Calculated properties

1. tetragonal P4mm KNbO3(001) ferroelectric capacitor with Al(001) electrodes under short-circuit boundary conditions, 17 cation planes thick, ending in NbO2, fcc Al strained to fit the film, abrupt single-domain model: r2SCAN+rVV10 (remark: not checked against measurements; carriers spilled into the film in r2SCAN+rVV10, so barriers and fields reflect a pinned band edge, not the interface) bulk-normalized out-of-plane polarization at the film's midplane 94 %
2. amorphous InGaZnO4 cooled from the melt at 270 K/ps, Zn atom (bonded to 4 O; 2.70 Å from the defect) at an O vacancy holding two H (charge +2; as one H on metal and a hydroxyl; the missing O was bonded to 2 In and 1 Ga; nearest metals Ga at 1.8 Å, In at 2.4 Å, Zn at 2.9 Å, In at 3.0 Å and In at 3.7 Å): HSE06 on r2SCAN geometries (remark: such values missed their lab check; a learned potential made the glass) C_Q(⁶⁷Zn) 25.0 MHz
3. gaseous ZnEt(SiMe3)⁻, doublet, anion of: ethyl(trimethylsilyl)zinc: ωB97X-D3(BJ) (remark: the ion is at best metastable) E_ZPE 4.739 eV
4. intermetallic NbRh3 (Pm-3m): RPBE + Boltzmann transport (remark: the same calculation in r2SCAN missed its lab check) intrinsic (phonon-limited) resistivity ρ at 295 K 9.60 μΩ-cm, intrinsic (phonon-limited) resistivity ρ at 373 K 12.4 μΩ-cm, intrinsic (phonon-limited) resistivity ρ at 673 K 23.0 μΩ-cm